With r²SCAN, we obtain for monoclinic Rb3AsF6 (space group #12) a ρ_calc of 3.67 g cm⁻³, an energy relative to the most stable decomposition products of 106 meV per atom and an E_coh of 3.66 eV atom⁻¹.